Within PBEsol on r²SCAN+rVV10 geometries, SrZrO3 (perovskite, 8 f.u. cell, 1 Sc in place of Zr, 1 F in place of O) (most favorable arrangement found, cell and ions relaxed, space group P1, referred to pseudo-cubic axes a ≤ b ≤ c) (remark: not checked against measurements) is found to have a ⟨Z*_aa⟩ of Sc of 4.69 e, an average Born effective charge of Sc along the b axis of 4.76 e, a mean Born effective charge Z*_cc of Sc of 3.66 e, a ⟨Z*_aa⟩ of O of -2.80 e, an average Born effective charge of O along the b axis of -2.80 e and a mean Born effective charge Z*_cc of O of -2.66 e.